When N occupying the oxygen site in underdense a-InGaZnO4 (ρ = 5.53 g cm⁻³) (charge +1, as N bonded to an O, with O bonded to Zn at 2.02 Å, Zn at 2.03 Å, Zn at 2.33 Å, and N bonded to Ga at 2.06 Å, In at 2.14 Å, In at 2.18 Å) is calculated with r2SCAN (remark: a learned potential made the glass), the O-N bond length is 1.557 Å, the highest harmonic wavenumber of the defect's atoms, with the host held is 707 cm-1, the Bader charge of that O is -0.90 e and the Bader charge of that N is -0.91 e.

We ran r2SCAN on N on O's site in amorphous In-Zn oxide (In:Zn = 5:1) (charge +1, as N bonded to an O, with O bonded to In at 2.16 Å, In at 2.29 Å, and N bonded to In at 2.14 Å, In at 2.17 Å, In at 2.22 Å) (remark: a learned potential made the glass) and found that its O-N bond length is 1.528 Å, its highest harmonic wavenumber of the defect's atoms, with the host held is 788 cm-1, its Bader charge of that O is -0.89 e and its Bader charge of that N is -0.91 e.

When N_O in amorphous In-Ga-Zn-O (In:Ga:Zn = 3:1:2) (charge +1, as N bonded to an O, with O bonded to In at 2.10 Å, and N bonded to Ga at 1.92 Å, In at 2.16 Å, In at 2.24 Å) is calculated with r2SCAN (remark: a learned potential made the glass), the O-N bond length is 1.466 Å, the highest harmonic wavenumber of the defect's atoms, with the host held is 859 cm-1, the Bader charge of that O is -0.83 e and the Bader charge of that N is -0.89 e.

When nitrogen incorporated in place of oxygen in an amorphous In-Ga-O network (In-to-Ga ratio of 1 to 5) (charge +1, as N bonded to an O, with O bonded to Ga at 1.87 Å, and N bonded to Ga at 1.95 Å, Ga at 1.96 Å, Ga at 1.98 Å) is calculated with r2SCAN (remark: a learned potential made the glass), the O-N bond length is 1.486 Å, the highest harmonic wavenumber of the defect's atoms, with the host held is 863 cm-1, the Bader charge of that O is -0.85 e and the Bader charge of that N is -0.95 e.

We ran r2SCAN on N_O in amorphous In-Ga-Zn-O (In:Ga:Zn = 2:1:1) (charge +1, as N bonded to an O, with O bonded to In at 2.22 Å, In at 2.28 Å, In at 2.42 Å, and N bonded to In at 2.13 Å, In at 2.13 Å, In at 2.15 Å) (remark: a learned potential made the glass) and found that its O-N bond length is 1.491 Å, its highest harmonic wavenumber of the defect's atoms, with the host held is 838 cm-1, its Bader charge of that O is -0.88 e and its Bader charge of that N is -0.84 e.

We ran r2SCAN on nitrogen incorporated in place of oxygen in an amorphous Ga-Zn-O network (Ga-to-Zn ratio of 1 to 2) (charge +1, as N bonded to an O, with O bonded to Ga at 1.94 Å, Zn at 2.07 Å, and N bonded to Zn at 1.93 Å, Zn at 1.97 Å, Zn at 2.02 Å) (remark: a learned potential made the glass) and found that its O-N bond length is 1.560 Å, its highest harmonic wavenumber of the defect's atoms, with the host held is 697 cm-1, its Bader charge of that O is -0.93 e and its Bader charge of that N is -0.89 e.

When N_O in amorphous In-Ga-Zn-O (In:Ga:Zn = 4:2:3) (charge +1, as N bonded to an O, with O bonded to In at 2.21 Å, In at 2.34 Å, In at 2.49 Å, and N bonded to Zn at 1.92 Å, In at 2.11 Å, In at 2.25 Å) is calculated with r2SCAN (remark: a learned potential made the glass), the O-N bond length is 1.503 Å, the highest harmonic wavenumber of the defect's atoms, with the host held is 788 cm-1, the Bader charge of that O is -0.88 e and the Bader charge of that N is -0.84 e.

We ran r2SCAN on N_O in amorphous In-Ga-Zn-O (In:Ga:Zn = 3:2:1) (charge +1, as N bonded to an O, with O bonded to In at 2.23 Å, In at 2.31 Å, In at 2.54 Å, and N bonded to In at 2.07 Å, In at 2.12 Å, In at 2.15 Å) (remark: a learned potential made the glass) and found that its O-N bond length is 1.494 Å, its highest harmonic wavenumber of the defect's atoms, with the host held is 827 cm-1, its Bader charge of that O is -0.89 e and its Bader charge of that N is -0.88 e.

When N on O's site in amorphous In-Ga-Zn oxide (In:Ga:Zn = 2:2:1) (charge +1, as N bonded to an O, with O bonded to Zn at 1.96 Å, In at 2.24 Å, In at 2.27 Å, and N bonded to Ga at 1.88 Å, In at 2.12 Å) is calculated with r2SCAN (remark: a learned potential made the glass), the O-N bond length is 1.579 Å, the highest harmonic wavenumber of the defect's atoms, with the host held is 754 cm-1, the Bader charge of that O is -0.92 e and the Bader charge of that N is -0.87 e.

We ran r2SCAN on nitrogen incorporated in place of oxygen in an amorphous In-Zn-O network (In-to-Zn ratio of 1 to 5) (charge +1, as N bonded to an O, with O bonded to Zn at 1.93 Å, In at 2.24 Å, and N bonded to Zn at 1.94 Å, Zn at 1.95 Å, Zn at 1.96 Å) (remark: a learned potential made the glass) and found that its O-N bond length is 1.515 Å, its highest harmonic wavenumber of the defect's atoms, with the host held is 787 cm-1, its Bader charge of that O is -0.86 e and its Bader charge of that N is -0.87 e.

We ran r2SCAN on N_O in amorphous In-Ga-Zn-O (In:Ga:Zn = 2:1:3) (charge +1, as N bonded to an O, with O bonded to Zn at 2.09 Å, In at 2.21 Å, and N bonded to Zn at 2.03 Å, In at 2.14 Å, In at 2.27 Å, Zn at 2.45 Å) (remark: a learned potential made the glass) and found that its O-N bond length is 1.500 Å, its highest harmonic wavenumber of the defect's atoms, with the host held is 806 cm-1, its Bader charge of that O is -0.86 e and its Bader charge of that N is -0.90 e.

When N_O in amorphous In-Ga-Zn-O (In:Ga:Zn = 1:3:2) (charge +1, as N bonded to an O, with O bonded to Ga at 1.96 Å, In at 2.34 Å, and N bonded to Ga at 1.93 Å, In at 2.17 Å, In at 2.18 Å) is calculated with r2SCAN (remark: a learned potential made the glass; the holes would rather be in the valence band), the O-N bond length is 1.591 Å, the highest harmonic wavenumber of the defect's atoms, with the host held is 736 cm-1, the Bader charge of that O is -0.91 e and the Bader charge of that N is -0.95 e.

We ran r2SCAN on nitrogen incorporated in place of oxygen in an amorphous Ga-Zn-O network (Ga-to-Zn ratio of 2 to 1) (charge +1, as N bonded to an O, with O bonded to Zn at 1.98 Å, Ga at 2.22 Å, and N bonded to Ga at 1.88 Å, Ga at 1.91 Å, Ga at 1.95 Å) (remark: a learned potential made the glass) and found that its O-N bond length is 1.514 Å, its highest harmonic wavenumber of the defect's atoms, with the host held is 849 cm-1, its Bader charge of that O is -0.85 e and its Bader charge of that N is -0.97 e.

When nitrogen incorporated in place of oxygen in an amorphous In-Zn-O network (In-to-Zn ratio of 1 to 2) (charge +1, as N bonded to an O, with O bonded to Zn at 2.13 Å, In at 2.21 Å, and N bonded to Zn at 1.92 Å, In at 2.08 Å, In at 2.13 Å) is calculated with r2SCAN (remark: a learned potential made the glass), the O-N bond length is 1.478 Å, the highest harmonic wavenumber of the defect's atoms, with the host held is 813 cm-1, the Bader charge of that O is -0.84 e and the Bader charge of that N is -0.85 e.

When N on O's site in amorphous In-Ga-Zn oxide (In:Ga:Zn = 1:2:1) (charge +1, as N bonded to an O, with O bonded to Ga at 2.10 Å, In at 2.24 Å, In at 2.46 Å, and N bonded to Zn at 1.93 Å, Zn at 2.03 Å, In at 2.15 Å) is calculated with r2SCAN (remark: a learned potential made the glass), the O-N bond length is 1.521 Å, the highest harmonic wavenumber of the defect's atoms, with the host held is 744 cm-1, the Bader charge of that O is -0.91 e and the Bader charge of that N is -0.83 e.

We ran r2SCAN on N_O in amorphous In-Ga-Zn-O (In:Ga:Zn = 2:3:1) (charge +1, as N bonded to an O, with O bonded to Zn at 2.03 Å, In at 2.24 Å, In at 2.40 Å, and N bonded to Ga at 1.94 Å, In at 2.15 Å, In at 2.29 Å) (remark: a learned potential made the glass) and found that its O-N bond length is 1.573 Å, its highest harmonic wavenumber of the defect's atoms, with the host held is 706 cm-1, its Bader charge of that O is -0.91 e and its Bader charge of that N is -0.93 e.